DFT results

Task: estimate the HISS result for C_O in A-La2O3 (total spin moment of 1 μB in the +1 charge state and 2 μB in the 0 charge state, with a metastable structure in the +1 charge state) (remark: one charge is never the lowest (negative U); a lower electronic state was found; this method missed its lab check).
Answer: E(+/0) - E_VBM 2.30 eV and E_CBM - E(+/0) 3.60 eV

Task: estimate the DFT (r2SCAN) result for Ga on Mg's site next to Sc on Mg's site in MgO (space group Fm-3m) (in its lowest form at each charge) (remark: not checked against measurements).
Answer: E(0/-) - E_VBM 5.67 eV, pressure dependence of the (0/-1) level above EV, d(ET − EV)/dP 26 meV/GPa and pressure coefficient of the energy separation from the (0/-1) level up to the CBM 36 meV/GPa

Q: What does DFT (r2SCAN) give for the Va_O-Va_O associate in alpha-quartz SiO2 (total spin moment of 1 μB in the +3 charge state and 0 μB in the +2 charge state, with a metastable structure in the +2 charge state) (remark: one charge is never the lowest (negative U); an unsure charge correction; this method missed its lab check)?
A: The E(3+/2+) - E_VBM is 1.15 eV and the E_CBM - E(3+/2+) is 5.45 eV.

Task: estimate the DFT (r2SCAN) result for Zn_Ti in anatase TiO2 (space group I41/amd) (total magnetic moment 1 μB for q = +1 and 0 μB for q = 0) (remark: the same atoms are lower as another defect; this method missed its lab check).
Answer: E(+/0) - E_VBM 0.18 eV and E_CBM - E(+/0) 2.34 eV

Task: estimate the DFT (r2SCAN) result for Ag_i in sapphire (Al2O3) (ground-state structure at each charge state q) (remark: the same atoms are lower as another defect; not checked against measurements).
Answer: E(2+/+) - E_VBM 1.28 eV, pressure dependence of the (+2/+1) level above EV, d(ET − EV)/dP -4 meV/GPa and pressure coefficient of the energy separation from the (+2/+1) level up to the CBM 54 meV/GPa

Q: What does hybrid DFT (HSE06) give for W_i in ordered In0.25Al0.75As (space group P-43m) (alloy with an ordered atomic arrangement) (remark: a lower state may be missing; spin-orbit coupling matters here, and is left out; less sure for a partly filled d or f shell; this method missed its lab check)?
A: The E(2+/+) - E_VBM is 0.61 eV, the E_CBM - E(2+/+) is 1.54 eV, the E(+/0) - E_VBM is 1.13 eV and the E_CBM - E(+/0) is 1.02 eV.

Task: estimate the HSE06 on r2SCAN geometries result for interstitially incorporated Ir in amorphous InGaZnO4 (most stable site in each amorphous cell, cell-averaged) (remark: not checked against measurements; a learned potential made the glass; charge or spin leaves the guest in some cells; an electronic state is unsure; a charge between them is left out, as it didn't stay on the guest).
Answer: E(3+/-) - E_VBM 2.52 eV

Q: What does DD-r2SCAN give for the Al_C-Ge_C associate in C (space group Fd-3m) (ground-state structure at each charge state q) (remark: the pair may not be bound)?
A: The E(+/0) - E_VBM is 2.67 eV, the pressure dependence of the (+1/0) level above EV, d(ET − EV)/dP is 12 meV/GPa and the pressure coefficient of the energy separation from the (+1/0) level up to the CBM is -6 meV/GPa.